First-principles data

Compound  Symmetry  System  Theory  Remark  Substitution energy [eV]
Ge11Si3  P1  Sb substituting for Ge (site 6 of 11), 1 in 22  GGA-PBEsol  doubtful  0.82